First-principles data

## GeSiN2O [Cm, monoclinic], Ga_Si center, 25% Ga doping
DFT-LDA results
remark: doubtful: the run may have ended in a false, metastable or unconverged electronic or spin state
net spin moment of the cell: 0.010 μB
largest spin moment on one atom: 0.003 μB

## zinc-blende AlAs [F-43m], Hg substituting for Al, 1 in 27
rev-vdW-DF2 results
remark: doubtful
net spin moment of the cell: 0.004 μB
largest spin moment on one atom: 0.000 μB

## Ba2SrO3 [P-3m1, trigonal], La_Ba center, 12.5% La doping
LAK results
remark: doubtful
net spin moment of the cell: 0.019 μB
largest spin moment on one atom: 0.002 μB

## Th2SiGeO8 [I-4m2], In substituting for Ge, 1 in 4
r²SCAN+D3(BJ)-ATM results
net spin moment of the cell: 1 μB
largest spin moment on one atom: 0.049 μB

## ZnSiN2 [P3m1, trigonal], Ga_Zn center, 1-in-9 replacement
GGA-PBE results
remark: doubtful: the moment doesn't fit the electron count, so bands are partly filled on this k-mesh
net spin moment of the cell: 0.531 μB
largest spin moment on one atom: 0.016 μB

## InS, P_S center in a sheet, 25% P doping
r²SCAN results
net spin moment of the cell: 1 μB
largest spin moment on one atom: 0.279 μB

## ordered Sc0.6In0.4N [C2/m, monoclinic], neutral N_i center, 30-atom simulation cell
r²SCAN results
net spin moment of the cell: 1 μB
largest spin moment on one atom: 0.269 μB

## In2Ga2S3Se [P3m1, trigonal], Zn_In center (next to 1 In and 3 Se), biaxial ε_∥ = +1.5% on (0001), doping level 1/8
GGA-PBEsol results
remark: doubtful
net spin moment of the cell: 0.002 μB
largest spin moment on one atom: 0.000 μB

## CuCrS2 [R3m, rhombohedral], Ni_Cr center, 1-in-7 replacement
GGA-PBEsol results
remark: doubtful
net spin moment of the cell: 15 μB
largest spin moment on one atom: 2.443 μB

## alpha-Si3N4 [P31c, trigonal], C_N center (site 4 of 4), 1-in-16 replacement
GGA-PBE results
remark: doubtful
net spin moment of the cell: 1 μB

## ordered W0.25Mo0.75S2 [P-6m2, hexagonal], Re_Mo center (site 1 of 2), 11.1% Re doping
r²SCAN results
remark: doubtful
net spin moment of the cell: 0.440 μB
largest spin moment on one atom: 0.197 μB

## TiO2(B) [C2/m], neutral Ti vacancy (6-fold site), 36-atom cell
AM05 results
net spin moment of the cell: 4 μB
largest spin moment on one atom: 0.813 μB

## SnTiS4 [P-3m1, trigonal], vanadium replacing Ti, 1-in-4 replacement
DFT-LDA results
remark: doubtful
net spin moment of the cell: 1 μB

## rock-salt SrO [Fm-3m], neutral H interstitial, 32-atom cell
PBE+D3(BJ) results
net spin moment of the cell: 0.929 μB
largest spin moment on one atom: 0.142 μB

## Cd4SSeTe2 [R3m, rhombohedral], As_Te center (site 2 of 2), 1-in-8 replacement
AM05 results
remark: doubtful: the moment doesn't fit the electron count, so bands are partly filled on this k-mesh
net spin moment of the cell: 0.551 μB
largest spin moment on one atom: 0.168 μB

## ZrRuO4 [Cmmm, orthorhombic], neutral V_Zr center, 24-atom simulation cell
GGA-PBEsol results
remark: doubtful
net spin moment of the cell: 0.344 μB
largest spin moment on one atom: 1.178 μB

## β-Ge3N4 [P6_3/m, hexagonal], neutral V_N center (site 1 of 2), 28-atom simulation cell
DFT-LDA results
remark: doubtful
net spin moment of the cell: 0.428 μB
largest spin moment on one atom: 0.091 μB

## La2Si2O7 [P2_1/m, monoclinic], Cl_O center (site 4 of 5), 1-in-28 replacement
r²SCAN results
net spin moment of the cell: 1 μB
largest spin moment on one atom: 0.116 μB

## ScGa2AlN4 [P-42m], Sn substituting for Al, 1 in 4
r²SCAN results
remark: doubtful
net spin moment of the cell: 0.481 μB
largest spin moment on one atom: 0.044 μB

## NaMnO2 [P-1, triclinic], Pt_Mn center, 1-in-8 replacement
r²SCAN results
net spin moment of the cell: 3 μB
largest spin moment on one atom: 3.643 μB

## Si2GeN4 [P2_1/m, monoclinic], C_N center (site 2 of 4), 1-in-16 replacement
MS2 results
net spin moment of the cell: 1 μB
largest spin moment on one atom: 0.364 μB

## MgSiO3 [Imm2, orthorhombic], Al_Si center (site 1 of 2), 16.7% Al doping
DFT-LDA results
remark: doubtful
net spin moment of the cell: 0.000 μB
largest spin moment on one atom: 0.000 μB

## GeBiSbTe4, Sn substituting for Sb in a sheet, 1 in 4
GGA-PBE results
remark: doubtful
net spin moment of the cell: 0.333 μB
largest spin moment on one atom: 0.027 μB

## BiTeI, Si_Bi center in a sheet, 14.3% Si-doped, at an in-plane biaxial strain of +0.75%
GGA-PBE results
net spin moment of the cell: 1 μB
largest spin moment on one atom: 0.184 μB